DFT results

With r2SCAN, we obtain for the 12 O atoms (those within 4 Å of the defect) at interstitial H (charge -1; as H on metal; nearest metals In at 1.8 Å, Ga at 2.7 Å, Zn at 2.8 Å, Ga at 3.1 Å and In at 3.3 Å) in amorphous InGaZnO4 of low density (4.75 g/cm³) (remark: not checked against measurements; a learned potential made the glass; usually not the lowest form at this charge; without the cell's charged background, about 0.2 eV higher per unit of positive charge) a mean initial-state O 1s binding-energy shift (relative to the same atoms without the defect) of -0.10 eV.